1. ordered Hf2ZrAl0.25Ga0.75 (Fmm2): LDA (remark: doubtful: the cell and its end members may not have kept one structure) formation energy referenced to the Pmm2 phases of Hf2ZrAl and Hf2ZrGa 0.151 meV/atom